Simulation summary

Compound  System  Functional  Remark  Quadrupole interaction constant C_Q of the ⁷¹Ga nucleus [MHz]
a-InGaZnO<sub>4</sub> at a low density of 5.53 g/cm³  Ga atom (bonded to 5 O; 3.78 Å from the defect) at interstitial H (charge -1; as H on metal; nearest metals Ga at 1.6 Å, Zn at 2.0 Å, Ga at 2.6 Å, Zn at 3.1 Å and In at 3.2 Å)  HSE06 on r2SCAN geometries  such values missed their lab check; a learned potential made the glass; usually not the lowest form at this charge  9.9